ordered CdS0.8Se0.2 in Imm2, No. 44, (100) face, 8.3 Å thin film / r²SCAN / surface energy σ 0.43 J/m2
ordered SnSe0.25S1.75 in R3m, No. 160 / GGA-PBE (remark: doubtful) / mh* (harmonic average over directions) 0.813 m_0
bismuth oxyselenide in I4/mmm, No. 139, (101) face, 7.4 Å thin film / LDA / EA 3.45 eV
ordered Ga0.4Al0.6Sb in Cm, No. 8 / r²SCAN / a-axis lattice constant 7.554 Å / unit-cell parameter b 4.363 Å / c-axis lattice parameter 17.95 Å
In5P2AsSb2 in R3m, (11-20) surface, 8.7 Å film / GGA-PBEsol / computed direct gap Eg,dir 0.887 eV
Al2Ti in Cmmm, No. 65, neutral Al vacancy (VAl) (site 1 of 3), cell size N_atoms = 36 / r²SCAN / N(E) within ~0.4 eV of EF 0.509 states/eV per atom
ordered NiSi0.5Ge0.5 in Pmc2_1, No. 26, (010) face, 11.3 Å thin film / r²SCAN (remark: doubtful: it includes the strain energy of another functional's geometry) / surface energy σ 2.18 J/m2
Ga2Al2BP5 in Cm, neutral Ga vacancy (site 1 of 2), 30-atom cell / GGA-PBE (remark: doubtful) / M_tot per cell 0.187 μ_B / maximum atom-resolved spin moment 0.040 μ_B
SnCu2Ag in P-6m2, No. 187, (11-20) face, 8.1 Å thin film / GGA-PBEsol (remark: doubtful: the cells may differ in a second way, such as a distortion that only some of them made, so their differences needn't come from the stated change) / electron work function 3.89 eV
ordered MoSSe0.25Te0.75 in P3m1, No. 156 / LDA (VWN) / N(E) within ~0.4 eV of EF 0.086 states/eV per atom
ordered In0.5Ga0.5P0.5As0.5 in R3m, No. 160 / WC / cell volume per atom 24.6 Å^3/atom
zinc-blende GaP in F-43m, (110) surface, 7.7 Å film / RPBE (remark: doubtful: it includes the strain energy of another functional's geometry) / surface energy σ 0.64 J/m2; vs experiment: surface energy 1.9 J/m² (zinc-blende, (110) face)